Computed values

PBEsol ΔSCF on HSE06 geometries gives an Al atom (bonded to 4 O at 1.76 to 1.95 Å and 1 Zr at 3.20 Å; 1.8 Å from the defect's centre; 1.0 Å into the amorphous Al2O3 from the interface) at an O vacancy (charge +1; spin moment 1 μB; 0.5 Å into the amorphous Al2O3 from the interface) in a stack of amorphous ZrO2 on amorphous Al2O3 (remark: atoms' shifts narrowly missed their lab check; one small model of the interface; the frozen core made Al's shifts 12% off in test molecules) an initial-state part of the Al 2p shift (relative to the same atom without the defect) of 0.14 eV.